DFT-HSE06 gives a (010) slab of TiMo3 [Cmmm] (11.2 Å film) (remark: doubtful: it includes the strain energy of another functional's geometry) a surface energy per unit area of 2.88 J/m2. DFT-r2SCAN predicts that a (10-10) slab of Ca3RhGa3Ge2 [P-62m] (11.9 Å film) has a surface energy per unit area of 0.95 J/m2. DFT (LDA) predicts that a (110) slab of RuIrO4 [I41md] (4.5 Å film) (remark: doubtful: it includes the strain energy of another functional's geometry) has a surface energy per unit area of 2.46 J/m2. DFT (LDA) gives a (110) slab of Ti4AuIn3 [P4/mmm] (6.2 Å film) (remark: doubtful: it includes the strain energy of another functional's geometry) a surface energy per unit area of 1.73 J/m2. DFT-PBEsol predicts that a (100) slab of Mg3Ru [I4/mmm] (8.2 Å film) has a surface energy per unit area of 1.11 J/m2. DFT-HSE06 predicts that the (110) surface of HfZrAg [P4/mmm] (4.5 Å film) (remark: doubtful: it includes the strain energy of another functional's geometry) has a surface energy per unit area of 1.84 J/m2. r2SCAN+rVV10 predicts that a (11-20) slab of LiMnIrO6 [P312] (7.5 Å film) (remark: doubtful: it includes the strain energy of another functional's geometry) has a surface energy per unit area of 0.67 J/m2. DFT-r2SCAN predicts that the (001) surface of HgP2 [P43212] (4.9 Å film) has a surface energy per unit area of 0.40 J/m2. DFT-PBEsol predicts that the (10-11) surface of ScInO [R-3m] (8.9 Å film) has a surface energy per unit area of 0.85 J/m2. PET-OMat-S (machine-learned potential) gives a (101) slab of Y8InSe4 [I4/m] (3.8 Å film) a surface energy per unit area of 0.87 J/m2. DFT-HSE06 gives a (010) slab of GdSeO3Cl [Pnma] (10.5 Å film) (remark: doubtful: it includes the strain energy of another functional's geometry) a surface energy per unit area of 0.37 J/m2. DFT-PBEsol gives a (10-10) slab of MnFeSi [P-62m] (16.4 Å film) a surface energy per unit area of 2.75 J/m2.